5-layer stack of MoS2 in AbA BaB AcA CaC AcA stacking, site order: bottom to top, uppercase = anion; optB86b-vdW (remark: not checked against measurements); lattice constant (fixed at the lone layer's) 3.161 Å; interlayer binding energy (per interface) 25.31 meV/Å²; electrostatic potential step (vacuum above minus below) -58.2 mV; out-of-plane 2D polarization (positive upward) -0.515 pC/m
5-layer stack of WS2 in AbA BcB CbC BcB AbA stacking, site order: bottom to top, uppercase = anion; optB86b-vdW (remark: not checked against measurements); lattice constant (fixed at the lone layer's) 3.168 Å; interlayer binding energy (per interface) 25.26 meV/Å²; electrostatic potential step (vacuum above minus below) 0.0 mV; out-of-plane 2D polarization (positive upward) 0.000 pC/m
5-layer stack of InSe in AbbA BccB AbbA BccB AbbA stacking, site order: bottom to top, uppercase = anion; rev-vdW-DF2 (remark: not checked against measurements); lattice constant (fixed at the lone layer's) 4.035 Å; interlayer binding energy (per interface) 15.87 meV/Å²; electrostatic potential step (vacuum above minus below) 0.0 mV; out-of-plane 2D polarization (positive upward) 0.000 pC/m
5-layer stack of WSe2 in AbA CaC BcB CbC BaB stacking, site order: bottom to top, uppercase = anion; rev-vdW-DF2 (remark: not checked against measurements); lattice constant (fixed at the lone layer's) 3.299 Å; interlayer binding energy (per interface) 22.63 meV/Å²; electrostatic potential step (vacuum above minus below) 53.4 mV; out-of-plane 2D polarization (positive upward) 0.473 pC/m
a stack of MoSe2, WSe2 and MoSe2 (bottom to top) in AbA BaB AbA stacking, sites lettered from the bottom, anions in capitals, strained to a common lattice; r2SCAN+rVV10 (remark: not checked against measurements); lattice constant 3.303 Å; biaxial strain of the MoSe2 layer 0.01 %; biaxial strain of the WSe2 layer -0.02 %; interlayer binding energy (per interface) 22.08 meV/Å²; electrostatic potential step (vacuum above minus below) 0.0 mV; out-of-plane 2D polarization (positive upward) 0.000 pC/m
bilayer of α-In2Se3-type In2S3 (fourfold side down) on α-In2Se3-type In2S3 (fourfold side up) sliding from AcBbA BcCaB to AcBbA CaAbC stacking, site order: bottom to top, uppercase = anion; rev-vdW-DF2 (remark: not checked against measurements; a layer's own planes slip at some shifts, so it may keep its form only by symmetry); lattice constant (fixed at the lone layer's) 3.891 Å; change in the electrostatic potential step (vacuum above minus below) -21.5 mV; switchable 2D polarization (half the magnitude of the change in the vertical dipole per area) 0.095 pC/m
4-layer stack of BN in Ab Ca Ac Ca stacking, site order: bottom to top, uppercase = anion; optB86b-vdW (remark: not checked against measurements); lattice constant (fixed at the lone layer's) 2.510 Å; interlayer binding energy (per interface) 25.24 meV/Å²; electrostatic potential step (vacuum above minus below) -143.3 mV; out-of-plane 2D polarization (positive upward) -1.269 pC/m
a stack of MoS2, WS2 and MoS2 (bottom to top) in AbA BcB AbA stacking, sites lettered from the bottom, anions in capitals, strained to a common lattice; LDA (remark: not checked against measurements); lattice constant 3.124 Å; electrostatic potential step (vacuum above minus below) 0.0 mV; out-of-plane 2D polarization (positive upward) 0.000 pC/m